Formula, Space group, System, Method, Remark, Result
Mn2Fe5Al, R-3m, "(01-18) surface plane, slab: large", RPBE, -, adsorption energy of O by RPBE -1.384 eV
Fe2Al3Si, Fd-3m, (111) surface plane, RPBE, -, adsorption energy of O by RPBE -1.416 eV
Cu6Sn5, C2/c, (112) surface, RPBE, -, adsorption energy of O by RPBE 0.93 eV; adsorption energy of CO by RPBE -0.46 eV; adsorption energy of O less that of CO by RPBE 1.40 eV
Fe5SiB2, I4/mcm, "(213) surface plane, slab: large", RPBE, -, adsorption energy of O by RPBE -0.45 eV
Zr2Cu, I4/mmm, (001) surface, RPBE, -, adsorption energy of O by RPBE -3.27 eV
CrPt2, I4/mmm, (001) surface plane, RPBE, -, adsorption energy of O by RPBE 1.82 eV; adsorption energy of OH by RPBE 0.77 eV; adsorption energy of O less that of OH by RPBE 1.05 eV
Ir3S8, R-3, "(10-11) surface plane, slab: large", RPBE, -, adsorption energy of O by RPBE 1.28 eV
TiAl3-type TaGa3, -, "(112) surface plane, slab: large", RPBE, -, adsorption energy of O by RPBE -0.931 eV
Zr4MnCu, P4/mcc, (100) surface plane, RPBE, -, adsorption energy of O by RPBE -2.812 eV
Fe12GaSi3, R-3m, (11-20) surface plane, RPBE, -, adsorption energy of O by RPBE -0.64 eV; adsorption energy of C by RPBE 1.21 eV; adsorption energy of C less that of O by RPBE 1.85 eV
AlIr2O6, P321, (10-10) surface plane, RPBE, -, adsorption energy of O by RPBE 1.94 eV; adsorption energy of Cl by RPBE 0.00 eV; adsorption energy of O less that of Cl by RPBE 1.94 eV
InGeSb, P-3m1, (01-12) surface plane, RPBE, relaxed again to a volume 9% larger than its try's, adsorption energy of O by RPBE 0.18 eV; adsorption energy of CO by RPBE -0.04 eV; adsorption energy of O less that of CO by RPBE 0.21 eV
Fe2Rh2Ga, R-3m, (01-15) surface plane, RPBE, -, adsorption energy of O by RPBE -0.139 eV
SrIn2Sn2, P-3m1, (10-11) surface, RPBE, -, adsorption energy of O by RPBE -0.17 eV; adsorption energy of CO by RPBE -0.24 eV; adsorption energy of O less that of CO by RPBE 0.07 eV
SrSm2FeSe5, I4/mcm, (112) surface plane, RPBE, -, adsorption energy of O by RPBE -0.37 eV; adsorption energy of CO by RPBE -0.59 eV; adsorption energy of O less that of CO by RPBE 0.22 eV
Zn4Al, R-3m, (0001) surface, RPBE, relaxed again to a volume 9% larger than its try's, adsorption energy of O by RPBE 0.49 eV; adsorption energy of CO by RPBE -0.02 eV; adsorption energy of O less that of CO by RPBE 0.50 eV